First-principles data

1. orthorhombic LaNi$_5$Cu$_7$ (space group Imm2, No. 44): DFT-r2SCAN atomic volume 12.7 Å³/atom
2. tetragonal Sc$_4$MgRu$_3$ (space group P4/mmm, No. 123): DFT-r2SCAN atomic volume 18.2 Å³/atom